* AsAu (Imma, no. 74), using the AuP cell parameters: PBEsol+D3(BJ) N(E) within ~0.2 eV of E<sub>F</sub> 0.046 states/eV per atom
* HfNTa<sub>2</sub> (P4/nmm, no. 129): HSE06 hybrid DFT N(E) within ~0.2 eV of E<sub>F</sub> 0.448 states/eV per atom
* Ni2CuAl4 (I4/mmm), on the lattice of Ni2CuZn4: DFT-LDA N(E) within ~0.2 eV of E<sub>F</sub> 0.327 states/eV per atom, highest spin magnetic moment among all atomic sites 0.000 Bohr magnetons
* InPd<sub>5</sub>Se (P4/mmm, no. 123): vdW-DF3-opt1 N(E) within ~0.2 eV of E<sub>F</sub> 0.498 states/eV per atom
* HfMoPt4 (Pmmm): optB86b-vdW N(E) within ~0.2 eV of E<sub>F</sub> 0.570 states/eV per atom
* TaSi2 (Fddd), +2.25% shear strain between [100] and [001]: SCAN N(E) within ~0.2 eV of E<sub>F</sub> 0.248 states/eV per atom
* La2Sb (P4/nmm): r2SCAN meta-GGA N(E) within ~0.2 eV of E<sub>F</sub> 1.012 states/eV per atom, Drude ħω_p (rms average over x, y and z) 2.711 eV, ab-plane unscreened plasma frequency 3.021 eV, free-carrier plasma energy in the c direction 1.945 eV, product of resistivity and electron mean free path, averaged over directions 22.01 10⁻¹⁶ Ω m², ρλ perpendicular to the c-axis 17.81 10⁻¹⁶ Ω m²
* CaCuO2 (P4/mmm), +0.8% biaxial strain in the (110) plane: HSE06 hybrid DFT N(E) within ~0.2 eV of E<sub>F</sub> 0.139 states/eV per atom
* Ga<sub>3</sub>RuSr (I4mm, no. 107): HSE06 hybrid DFT N(E) within ~0.2 eV of E<sub>F</sub> 0.438 states/eV per atom
* FePtRhV (Pmmm, no. 47), uniaxial strain ∥ [001]: +1%, transverse dimensions constant: r²SCAN+rVV10 (remark: doubtful) N(E) within ~0.2 eV of E<sub>F</sub> 0.510 states/eV per atom, average Fermi velocity 3.896 10⁵ m/s, spin polarization around the Fermi energy -75.54 %, highest spin magnetic moment among all atomic sites 3.171 Bohr magnetons
* Ag<sub>3</sub>Li (Pm-3m, no. 221), using the PtAg<sub>3</sub> cell parameters: rVV10 (remark: doubtful) N(E) within ~0.2 eV of E<sub>F</sub> 0.341 states/eV per atom, average Fermi velocity 9.585 10⁵ m/s
* AlB2-type magnesium diboride, -3% uniaxial strain parallel to [11-20]: TPSS N(E) within ~0.2 eV of E<sub>F</sub> 0.224 states/eV per atom, average Fermi velocity 8.389 10⁵ m/s
* GaNiV<sub>4</sub> (Cmmm, no. 65), using the V<sub>4</sub>AuGa cell parameters: AM05 N(E) within ~0.2 eV of E<sub>F</sub> 1.657 states/eV per atom
* ZrTiPbO2 (Cmcm): optB88-vdW N(E) within ~0.2 eV of E<sub>F</sub> 0.623 states/eV per atom, spin polarization around the Fermi energy 32.74 %, highest spin magnetic moment among all atomic sites 0.591 Bohr magnetons
* AgLaMgPd (R3m, no. 160): DFT-LDA N(E) within ~0.2 eV of E<sub>F</sub> 0.541 states/eV per atom, average Fermi velocity 5.287 10⁵ m/s
* WOF3 (Cmcm), +2.4% biaxial strain in the (100) plane, other dimensions held: optB88-vdW N(E) within ~0.2 eV of E<sub>F</sub> 0.892 states/eV per atom, total energy per atom referenced to zero strain 18.48 meV atom⁻¹, mean in-plane stress σ<sub>∥</sub> (positive = tensile) 8.966 GPa